Computed values

We ran r2SCAN+rVV10 on HfI4 adsorbed on bare monoclinic ZrO2(-111) (coverage 0.75 per nm², intact) and found that its shortest I_ads–Zr_surf bond distance is 3.06 Å, its shortest Hf_ads–O_surf bond distance is 1.97 Å and its largest-magnitude change in Hf-I bond length on adsorption (signed) is 0.350 Å.